According to Boltzmann equation in r2SCAN+U, with Mg's mass set to 58.7, Mg1 Ni1 O2 (space group I4₁/amd, no. 141) (temperature: 300, mass of: Mg, mass: 58.7) (remark: without scattering by spins) has a b-axis lattice thermal conductivity κ_l at T = 300 K from Boltzmann transport theory in r2SCAN+U, with one element assigned a different mass of 38.71 W/m-K and a κ_L along c at 300 K (r2SCAN+U BTE, modified mass for one element) of 37.57 W/m-K.